formula & system & method & remark & result \\
\hline
the reaction Me-amd* + N2H4* → HMe-amd* + NH2NH* on Ru(10-11) & HMe-amd: N,N'-dimethylacetamidine, Me-amd: N,N'-dimethylacetamidinate & harmonic transition-state theory on r2SCAN+rVV10//rev-vdW-DF2 & the same calculation in rev-vdW-DF2 missed its lab check on barriers & base-10 logarithm of the per-site forward rate constant in s⁻¹ at 200 °C and unit coverages 5.7; base-10 logarithm of the per-site forward rate constant in s⁻¹ at 300 °C and unit coverages 6.9; base-10 logarithm of the per-site forward rate constant in s⁻¹ at 400 °C and unit coverages 7.6; log10 of the reverse reaction rate per site in s⁻¹ at unit coverages and 300 °C 3.8 \\
*CH$_{3}$O → *HCHO + *H over Rh(111) & - & harmonic transition-state theory on RPBE//rev-vdW-DF2 & - & log10 of the forward rate constant in s⁻¹ at 200 °C 6.8; log10 of the forward rate constant in s⁻¹ at 300 °C 7.8; log10 of the forward rate constant in s⁻¹ at 400 °C 8.5; log10 of the reverse reaction rate per site in s⁻¹ at unit coverages and 300 °C 7.1 \\